Task: estimate the r2SCAN+U result for Cu3Mn4O12 (space group Im-3).
Answer: net magnetic moment μ 0.0 μB/atom

Q: What does DFT (r2SCAN) give for Nb2Mn3Ir (space group P63/mmc)?
A: The orbital-resolved DOS at EF for Nb 4d (eV⁻¹ per Nb atom) is 0.90, the orbital-resolved DOS at EF for Mn 3d (eV⁻¹ per Mn atom) is 0.41 and the orbital-resolved DOS at EF for Ir 5d (eV⁻¹ per Ir atom) is 0.33.

Q: What does r2SCAN+U give for Cu3Fe4CmO12 (space group Im-3)?
A: The Cu-site Vzz is -13.2 ×10²¹ V/m², the EFG asymmetry (Cu) is 0.27, the modulus of the copper nuclear quadrupole coupling e²Qq/h is 70.1 MHz, the highest zero-field quadrupole resonance frequency of the Cu nuclei is 35.5 MHz, the Fe-site Vzz is -0.56 ×10²¹ V/m² and the EFG asymmetry (Fe) is 0.00.

Q: What does DFT (r2SCAN) give for Y4Cu5Zn3 (space group Pm)?
A: The DOS(EF) is 0.64 per eV per atom.

Q: What does DFT (r2SCAN) give for CuGe2As3 (space group Cc)?
A: The C44 is 35.4 GPa, the C55 is 35.9 GPa, the C66 is 47.2 GPa, the C15 is 11.2 GPa, the C25 is -11.0 GPa and the C35 is 0.0 GPa.

Q: What does r2SCAN + SOC give for C12H16BN6NaS3 (space group P-1)?
A: The valence-band spin splitting is 0.00 meV, the spin-splitting parameter α of the valence band is 0.00 eV Å, the spin splitting ΔCB is 0.00 meV and the spin-splitting parameter α of the conduction band is 0.00 eV Å.

Task: estimate the DFT (r2SCAN) result for Rb2KZrOF5 (space group I4mm).
Answer: average atomic basin volume of rubidium from Bader analysis 28.2 Å3, average atomic basin volume of potassium from Bader analysis 17.9 Å3, average atomic basin volume of zirconium from Bader analysis 10.2 Å3, average atomic basin volume of oxygen from Bader analysis 20.4 Å3 and average atomic basin volume of fluorine from Bader analysis 17.3 Å3

Q: What does r2SCAN+rVV10 give for Cs2NaGeCl5 (space group Cmc21)?
A: The formation energy relative to the convex hull is 67 meV per atom, the cohesive energy is 3.30 eV/atom and the crystallographic density Dx is 3.19 g/cm3.